a (111) superlattice of perovskite SrTiO3 and LaAlO3, 2 and 2 cation planes in turn, stress-free, space group P1, pseudocubic axes a ≤ b ≤ c | DFT (PBEsol) (remark: not checked against measurements; functionals give different space groups; the cell is polar, so this may be a frozen ferroelectric's response; omits the quantum motion that keeps real SrTiO3 non-polar) | point-charge polarization with formal ionic charges 4.6 μC/cm2